DFT results

| crystal | symmetry | system | functional | remark | result |
|---|---|---|---|---|---|
| MgO | - | Li-on-Mg substitution, charge +1, spin 1, about Cs symmetry, nucleus: Li with 6 O at 1.96 to 2.31 Å, part of the defect, 2.31 Å from the atom with the most spin | PBEsol on HSE06 geometries | HSE06, which gave the structure, may spread the hole too far | isotropic ⁷Li hyperfine coupling a -1.66 MHz; axial ⁷Li hyperfine coupling b (A∥ = a + 2b) 0.29 MHz; quadrupole coupling eQVzz/h of ⁷Li -0.05 MHz; net spin on the atom (in its Voronoi cell) 0.000 electrons |
| ZnO | - | complex of a Li-on-Zn substitution and the O vacancy, charge 0, spin 1/2, about Cs symmetry, nucleus: Li with 3 O at 1.88 Å, part of the defect, 3.56 Å from the atom with the most spin | DD-PBE0 on HSE06 geometries | this charge is never the stable one | isotropic ⁷Li hyperfine coupling a 1.78 MHz; axial ⁷Li hyperfine coupling b (A∥ = a + 2b) 0.99 MHz; quadrupole coupling eQVzz/h of ⁷Li -0.40 MHz; net spin on the atom (in its Voronoi cell) 0.050 electrons |
| beta-Ga2O3 | - | complex of a Zn-on-Ga substitution and a Li interstitial defect, charge +1, spin 1/2, on the Ga site with 4 O at a mean 1.84 Å, about C1 symmetry, nucleus: Li with 4 O at 1.74 to 2.12 Å, 1 Ga at 2.27 Å and 1 Zn at 2.27 Å, part of the defect, 3.55 Å from the atom with the most spin | PBEsol on HSE06 geometries | - | isotropic ⁷Li hyperfine coupling a -0.19 MHz; axial ⁷Li hyperfine coupling b (A∥ = a + 2b) 0.38 MHz; quadrupole coupling eQVzz/h of ⁷Li -0.30 MHz; net spin on the atom (in its Voronoi cell) 0.000 electrons |
| wurtzite GaN | P63mc | Li on Ga's site next to interstitial F, charge -2, spin 1/2, about Cs symmetry, nucleus: Li with 1 F at 1.76 Å and 3 N at 2.01 to 2.06 Å, part of the defect, 2.87 Å from the atom with the most spin | HSE | - | isotropic ⁷Li hyperfine coupling a -0.99 MHz; axial ⁷Li hyperfine coupling b (A∥ = a + 2b) 1.32 MHz; quadrupole coupling eQVzz/h of ⁷Li -0.30 MHz; field-gradient asymmetry η 0.11; net spin on the atom (in its Voronoi cell) 0.001 electrons |